Simulation summary

* the gas-phase ion-pair formation e⁻ + IrMe3 → IrMe2⁺ + CH3⁻ + e⁻: CCSD(T)//ωB97X-D3(BJ) (remark: not checked against measurements; includes a large, rough spin-orbit shift) thermochemical threshold at 0 K 10.60 eV
* ionizing electron–SiCl3(OH) collision in the gas phase that yields the SiCl3 cation, a neutral OH fragment and 2 free electrons: CCSD(T)//ωB97X-D3(BJ) (remark: not checked against measurements) thermochemical threshold at 0 K 13.41 eV
* gas-phase dissociative electron attachment e⁻ + Me2S2 → SMe⁻ + SMe, parent molecule: dimethyl disulfide: B2GP-PLYP-D3(BJ)//ωB97X-D3(BJ) (remark: not checked against measurements) thermochemical threshold at 0 K 0.91 eV
* the gas-phase ion-pair formation e⁻ + HfF(NMe2)2 → HfF(NMe2)⁺ + NMe2⁻ + e⁻: B2GP-PLYP-D3(BJ)//ωB97X-D3(BJ) (remark: not checked against measurements) thermochemical threshold at 0 K 9.86 eV